Computed values

Ba₂HgO₃ (C2/c) by revPBE+D3(BJ) (remark: doubtful: it includes the strain energy of another functional's geometry) → formation energy -1.83 eV/atom
Hf3Zr3Ti2O16 (C2) by SevenNet-l3i5 (machine-learned potential) → formation energy -3.31 eV/atom
Ba3MnRhO6 (C2/c) by PBE+U → formation energy -2.45 eV/atom
Ba₂CeWS₆ (P4/mmm) by r2SCAN+rVV10 (remark: doubtful: it includes the strain energy of another functional's geometry) → formation energy -1.64 eV/atom